Simulation summary

compound & case & theory & remark & result \\
\hline
an O vacancy with 2 N in place of 2 O beside it near the interface of amorphous Al2O3 on amorphous InGaZnO4 & 0.2 Å into the amorphous InGaZnO4 from interface 1 & TASK & one site in one model; a metastable level in HSE06; involves a charge at which two N have bonded as N2 or its anion; the defect moves or rebonds away from this site; includes a wider rearrangement of the stack; an unsure charge correction; the same calculation in HSE06 missed its lab check & transition level above valence band of amorphous InGaZnO4 (+3/+2) 2.25 eV; transition level above valence band of amorphous InGaZnO4 (+2/+1) 2.40 eV \\
interstitial O near the interface of amorphous HfO2 on amorphous InGaZnO4 & 0.7 Å into the amorphous InGaZnO4 from interface 2, bonded to 1 Hf + 1 In + 1 O at charge +1, bonded to 2 Hf + 1 In at charge -2 & HSE06 & one site in one model; the glass itself may hold the carrier; the defect moves or rebonds away from this site; this method missed its lab check & transition level above valence band of amorphous InGaZnO4 (0/-2) 2.55 eV; transition level below conduction band of amorphous InGaZnO4 (0/-2) 0.07 eV; transition level above valence band of amorphous HfO2 (0/-2) 2.02 eV; transition level below conduction band of amorphous HfO2 (0/-2) 3.54 eV \\
defect complex of an O vacancy and 2 N substituted for 2 adjoining O in the vicinity of the a-SiO$_2$–a-InGaZnO$_4$ interface (structural model 2) & a-InGaZnO$_4$ side of interface 1, d = 6.6 Å & HISS & one site in one model; a metastable level in HSE06; involves a charge at which two N have bonded as N2 or its anion; the defect moves or rebonds away from this site; includes a wider rearrangement of the stack; an unsure charge correction; the same calculation in HSE06 missed its lab check & transition level above valence band of amorphous InGaZnO4 (+3/+2) 2.07 eV \\